Zn8Se7S [F-43m, cubic] / r²SCAN (remark: no self-trapped carrier was found) / self-trapping energy for holes 0.00 eV
Ca2As2O7 [P-1] / r²SCAN / self-trapping energy for holes 1.068 eV / separation between the STH level and the top of the valence band 2.33 eV
Sb2SiTe4 [R-3m, rhombohedral] / r2SCAN+rVV10 (remark: no self-trapped carrier was found) / self-trapping energy for holes 0.00 eV
pyrite-type CdS2 / r2SCAN+rVV10 (remark: no self-trapped carrier was found) / self-trapping energy for holes 0.00 eV
mullite-type Al4Bi2O9 / r²SCAN / self-trapping energy for holes 0.55 eV / separation between the STH level and the top of the valence band 1.73 eV
MgZn3Se4 [P-43m] / r²SCAN (remark: no self-trapped carrier was found) / self-trapping energy for holes 0.00 eV
Mg2HgTe3 (magnesium mercury telluride) [Cc, monoclinic] / r2SCAN+rVV10 (remark: no self-trapped carrier was found) / self-trapping energy for holes 0.00 eV
In2AgSbTe2 [I-4m2, tetragonal] / r2SCAN+rVV10 (remark: no self-trapped carrier was found) / self-trapping energy for holes 0.00 eV
SmAsTe [Pnma, orthorhombic] / r²SCAN (remark: no self-trapped carrier was found) / self-trapping energy for holes 0.00 eV
TiO(SO4) [P212121] / r²SCAN / self-trapping energy for holes 0.753 eV / separation between the STH level and the top of the valence band 1.88 eV
Zn4BeS5 (zinc beryllium sulfide) [I-4m2, tetragonal] / r²SCAN (remark: no self-trapped carrier was found) / self-trapping energy for holes 0.00 eV
GaSiO3 [I4_1/a, tetragonal] / r²SCAN / self-trapping energy for holes 1.31 eV / separation between the STH level and the top of the valence band 3.02 eV / O-site self-trapped hole (STH) level above the valence band edge 0.00 eV
MgO (magnesium oxide) [Fm-3m, cubic] / r²SCAN / self-trapping energy for holes 0.33 eV / separation between the STH level and the top of the valence band 1.12 eV
CaZrO3 (calcium zirconate) [R-3, rhombohedral] / r²SCAN / self-trapping energy for holes 0.652 eV / separation between the STH level and the top of the valence band 2.02 eV
NdCuS2 (neodymium copper sulfide) [P2_1/c, monoclinic] / r²SCAN (remark: no self-trapped carrier was found) / self-trapping energy for holes 0.00 eV
Al2SbP [I-42d, tetragonal] / r2SCAN+rVV10 (remark: no self-trapped carrier was found) / self-trapping energy for holes 0.00 eV